{"compound": "PbCdCs2Br6", "space_group": "P4/mmm", "system": "+1.5% biaxial strain in the (100) plane", "method": "GGA-PBEsol", "energy difference ΔE with respect to the unstrained lattice [meV atom⁻¹]": 2.757, "mean in-plane stress σ∥ (positive = tensile) [GPa]": 0.793}
{"compound": "ZnHgTe2", "space_group": "P3m1", "system": "+1.5% uniaxial strain along [0001]", "method": "GGA-PBEsol", "energy difference ΔE with respect to the unstrained lattice [meV atom⁻¹]": 1.444, "tension-positive uniaxial stress [GPa]": 1.045}